Compound; Space group; System; Functional; Remark; CBM depth below vacuum [eV]
Na2PdC2; P-3m1; (11-20) surface, 8.9 Å film; r2SCAN+rVV10; -; 3.0
In2GaSb3; Imm2; (010) surface, 13.5 Å thin film; PBEsol; -; 4.2
CdSiCTe; R3m; (11-20) surface, 5.8 Å film; LDA; -; 4.7
CdZn3S4; P3m1; (11-20) surface, 9.8 Å film; HSE06@PBE; -; 3.7
AgInTe2; R3m; (11-20) surface, 9.3 Å film; WC; -; 4.4
ordered In0.2Ga0.4Al0.4Sb; R3m; (11-20) surface, 6.7 Å thin film; PBE+D3; -; 4.4
vacancy-ordered double perovskite Cs2SnCl6; Fm-3m; (111) surface, 6.2 Å thin film; PBE; -; 4.0
MgZnO2; P3m1; (11-20) surface, 6.6 Å film; PBE+D3(BJ); -; 3.6
InGa2AlAs4; R3m; (11-20) surface, 4.1 Å film; AM05; -; 3.4
BiSbO4; Cmmm; (010) surface, 3.7 Å thin film; PBE; -; 5.5
ordered InSe0.5S0.5; -; Te substitutional on Se (Te_Se) in a sheet, 1 of 9 replaced; HSEsol; doubtful; 4.2
ordered Ge0.25Si0.75; P2/m; (001) surface, 13.5 Å thick hydrogen-passivated film; HSE06@PBE; -; 3.4